r2SCAN-D4/SMD//B3LYP-D4 run on hydrolytic cleavage of the Si-Si bond of Si(SiH3)2(OH)-SiH3 in liquid water (cluster model for Si), associative mechanism, in pure water, 3 extra water molecules treated explicitly (remark: this method missed its lab check; the change with temperature is unreliable) finished: log₁₀(k_TST/s⁻¹) per bond (pure H₂O, 80 °C) = -3.4, log₁₀(k_TST/s⁻¹) per bond (pure H₂O, 160 °C) = -1.9
ωB97M-V//ωB97X-D3(BJ) run on gaseous Ir(O)H, name: hydridooxoiridium finished: Ir(5d) character of the hole left by vertical ionisation = 69 %, Ir(6s) character of the hole left by vertical ionisation = 25 %, rms radius of the hole orbital for vertical ionization = 1.3 Å
transition-state theory on optB88-vdW//r2SCAN+rVV10 run on methylated amorphous SiO2 as a model for SiOCH, with 2.8 Si–CH3 nm⁻² and 1.4 OH nm⁻², reaction C3H9Si* + H2 → C3H10Si + H* at a full inhibitor layer of hexamethyldisilazane (bound by SiMe3(NHSiMe3) + H* → SiC3H9* + SiC3H11N; 0.7 per nm²), 1.45 nm² supercell, gas pressure 10 Pa (remark: r2SCAN+rVV10 missed its lab check on layers' densities and losses; one patch of a glass that a learned potential made; the slab may have a lower form) finished: Arrhenius activation energy referenced to the adsorbed state at 250 °C = 2.62 eV, log10 of the rate constant from the adsorbed state in s⁻¹ at 250 °C = -14.7, log10 of the reverse rate constant in s⁻¹ at 250 °C = -3.1, Arrhenius-form activation energy for release of the gaseous product from the surface at 250 °C = 0.52 eV, log10 k in s⁻¹ for the product desorption step at 250 °C = 10.7, log10 of the reactive sticking coefficient at 250 °C = -27.3
DFT-r2SCAN run on a-InGaZnO4 at a low density of 5.53 g/cm³, O atom (bonded to 1 Ga and 2 Zn; 2.37 Å from the defect) at interstitial H (charge +1; as a hydroxyl; nearest metals In at 2.6 Å, In at 2.7 Å, Zn at 2.8 Å, Zn at 3.0 Å and In at 3.1 Å) (remark: such values missed their lab check; a learned potential made the glass) finished: ¹⁷O quadrupole coupling constant (C_Q) = 4.98 MHz, η (EFG) = 0.04
r2SCAN+rVV10 on rev-vdW-DF2 geometries run on bare Mo(110), ordered monolayer of the phosphonic acid C2H7O3P (R-PO(OH)2 → RPO3H* + ½ H2, R = ethyl), 4.09 molecules per nm², 2 per cell (remark: not checked against measurements) finished: reaction energy per molecule relative to the uncoated surface and gas-phase molecules (negative = favorable) = -3.06 eV, work function of the surface without the monolayer = 4.77 eV
rev-vdW-DF2 run on the reaction CH3NH2* → CH3NH* + H* on Si-terminated tetragonal WSi2(112) finished: N-H bond length in the transition state (breaking bond) = 1.50 Å, imaginary frequency of the transition state (magnitude, rigid slab) = 1147 1/cm, net atomic Bader charges summed over the adsorbate in the transition state = -0.59 e, zero-point energy contribution to the forward activation barrier = -0.22 eV
r2SCAN-D4//ωB97X-D3(BJ) run on reaction CuCl(NH2)(g) + e⁻ → CuCl⁺(g) + NH2⁻(g) + e⁻ (remark: not checked against measurements; the double hybrid and the other functionals disagree) finished: thermochemical threshold Eth(0 K) = 12.11 eV
HSE06 on r2SCAN geometries run on amorphous phase of In-Ga-Zn-O with 4:1:1 cation stoichiometry, O atom (neighbours In at 2.10 Å (which has 5 O), In at 2.15 Å (5 O), In at 2.18 Å (4 O); 2.34 Å from the defect) at an O vacancy holding one H (charge -1; as H on metal; the missing O was bonded to 2 In, 1 Ga and 1 Zn; nearest metals Zn at 1.8 Å, In at 1.8 Å, Zn at 2.5 Å, In at 2.7 Å and In at 3.5 Å) (remark: such values missed their lab check; a learned potential made the glass; it may ionize in a larger cell; metals trap two of the electrons, and in HSE06 such forms are almost never as stable as charge +1) finished: ¹⁷O quadrupole coupling constant (C_Q) = 6.16 MHz, η (EFG) = 0.20
DFT (LDA) run on Hf0.5Zr0.5O2 with the monoclinic P21/c structure and 6.25% cationic substitution by Ti, film constrained in plane to the (001) net of the polar phase, biaxially strained by +3%, own lowest-energy orientation, alloy modeled by one Hf15Zr15Ti2O64 SQS (remark: not checked against measurements) finished: smallest pseudocubic lattice constant = 5.031 Å, bpc (apc ≤ bpc ≤ cpc) = 5.125 Å, length of the longest pseudocubic cell edge = 5.341 Å
r2SCAN ΔSCF on r2SCAN+rVV10 geometries run on pristine ruthenium (0001) substrate, C atom (bonded to 2 H and 2 C) of intact adsorbed Si(nPr)Cl3, at a coverage of 0.99/nm² (remark: its lab check passed, but had no case like this; at best metastable, as a reacted form is lower) finished: binding energy Eb of the carbon 1s level with respect to the Fermi energy after calibration to one experimental line = 285.03 eV
B3LYP-D4/C-PCM run on the first transition state in the aqueous cleavage of the Si-N bond of Si(OH)3-NHSiF3 (a cluster model of silicon nitride) by water, 3 further explicit waters, in pure water, associative path; at this point: Si-O forms and 2 H transfers finished: internuclear distance of the scissile Si–N bond to the leaving group = 1.832 Å, absolute value of the imaginary frequency = 654 1/cm, forming Si–O bond distance = 1.803 Å, angle θ between the incipient bond and the bond to the leaving group (LG) = 173 degrees
LAK on r2SCAN geometries run on amorphous gallium zinc oxide with an atomic Ga:Zn ratio of 5:1, O atom (bonded to 2 Ga and 1 Zn; 3.13 Å from the defect) at interstitial H (charge -1; as H on metal; nearest metals Ga at 1.5 Å, Ga at 2.0 Å, Ga at 3.2 Å, Zn at 3.3 Å and Ga at 3.6 Å) (remark: such values missed their lab check; a learned potential made the glass; usually not the lowest form at this charge; includes a lasting rearrangement of the glass) finished: ¹⁷O quadrupole coupling constant (C_Q) = 4.48 MHz
scalar-relativistic r2SCAN run on neutral Li atom interacting with a neutral Ne atom in vacuum, lowest electronic state identified finished: HOMO energy at 2 Å = -2.97 eV, HOMO energy at 2.2 Å = -3.02 eV, HOMO energy at 2.4 Å = -3.07 eV, HOMO energy at 2.6 Å = -3.11 eV, HOMO energy at 2.8 Å = -3.15 eV
DFT-r2SCAN run on Sc (P6_3/mmc), 1/3[-12-10](10-10) slip (remark: not checked against measurements) finished: unstable stacking fault energy γ_usf with relaxation only normal to the slip plane = 210 mJ/m², fractional slip displacement at the energy maximum, relaxed only along the plane normal = 0.5, maximum restoring stress, relaxation along the plane normal only = 2.65 GPa
scalar-relativistic ωB97M-V run on neutral Cs atom interacting with a neutral Bi atom in vacuum, vs. Ecm, classical scattering on the repulsive part of V(r), lowest state found (remark: not checked against measurements) finished: transport cross section at 100 eV = 6.71 Å², transport cross section at 300 eV = 4.24 Å², transport cross section at 1000 eV = 2.42 Å², transport cross section at 3000 eV = 1.34 Å²
r2SCAN+rVV10 + SOC run on SH substituting for N in freestanding monolayer h-BN (remark: the conduction band edge is a weakly bound state; such values missed their lab check) finished: Ec − ε(0/+) = 5.70 eV, Ec − ε(-/0) = -0.17 eV